First-principles data

formula  symmetry  system  theory  remark  result  lab value
CsRb2KS2  P-4m2, #115  +2.4% axial strain in the [100] direction  rev-vdW-DF2  -  total energy per atom referenced to zero strain 1.080 meV per atom; applied uniaxial stress (σ > 0 for tension) 0.395 GPa  -
zinc-blende BeSe  -  -  PBEsol+D3(BJ)  -  theoretical VBM–CBM gap 3.84 eV  band gap = 4.0 eV
Ga2Al2PSb3  Pmm2, #25  -  DFT-PBEsol  -  lowest zone-center optical phonon frequency (negative if imaginary) 51.04 1/cm; average κL at 300 K 15.40 W/(m·K); isotopically pure lattice thermal conductivity κ_pure at 300 K, averaged over x, y and z 15.67 W/(m·K)  -
Ti2RuZn  P4/mmm  +2% uniaxial strain along [001], other dimensions held  PET-OMAD-S (machine-learned potential)  -  lowest zone-center optical phonon frequency (negative if imaginary) 131.9 1/cm  -
Zr2Pd2LiAg  Amm2, #38  -  DFT (LDA)  -  formation energy from the elements -0.43 eV atom⁻¹  -
Fe2Pd3Au  P4/mmm, #123  -  r2SCAN+SOC  -  theoretical VBM–CBM gap 0.00 eV  -
Sc3GaO6  P-3m1, #164  -  DFT-HSE06  -  formation energy from the elements -3.09 eV atom⁻¹  -
KC  Immm  -  DFT-PBEsol  -  theoretical VBM–CBM gap 3.22 eV  -
CuCN  P6mm  on the lattice of AuCN  HSE06+BSE  -  lowest direct exciton binding energy 0.633 eV; energy of the first bright exciton 2.777 eV; 589 nm refractive index with excitonic contributions included 2.395  unstrained CuCN (orthorhombic, C2221): refractive index = 1.73 (at 589 nm, least principal value)
Cd2MgZn3O6  P1, #1  -  DFT-PBEsol  -  me* 0.11 m_e  -
MgAgSn  F-43m, #216  -  vdW-DF  doubtful: it includes the strain energy of another functional's geometry  formation energy from the elements -0.05 eV atom⁻¹  -
BaMgS2  Pnma, #62  -  DFT-PBEsol  -  formation energy from the elements -1.80 eV atom⁻¹  -